Calculated properties

Crystal & Space group & Case & Theory & Remark & Sb 3d core-level shift with respect to Sb_Si in the +1 charge state [eV] & Initial-state term of ΔE$_B$(Sb 3d) (reference: Sb on the Si site, defect charge +1) [eV] & Final-state contribution to the Sb 3d core-level shift relative to Sb on the Si site in charge state +1 [eV] \\
\hline
diamond cubic Si & Fd-3m & Ga on Si's site next to Sb on Si's site, charge 0, atom: Sb with 3 Si at 2.55 Å and 1 Ga at 2.60 Å, part of the defect & r²SCAN ΔSCF & such values missed their lab check, which had only other elements; one k-point can split like atoms by about 0.3 eV & -0.66 & -0.66 & 0.00 \\